First-principles data

* α-cristobalite SiO2(101) with 4.9 Si-H per nm², etch step (*O)3SiH + HF(g) + H2O(g) → (*O)3SiF + H2(g) + H2O(g) (HF replacing H, with H2O as the proton's relay), 1.63 nm² cell: r²SCAN+rVV10 Si-F distance at the transition state (a bond that the reaction forms) 1.74 Å, O-H distance at the transition state (a bond that the reaction forms) 1.02 Å, H-H distance at the transition state (a bond that the reaction forms) 1.10 Å, scissile F–H bond length in the transition structure 1.54 Å, scissile O–H bond length in the transition structure 1.14 Å, scissile Si–H bond length in the transition structure 1.62 Å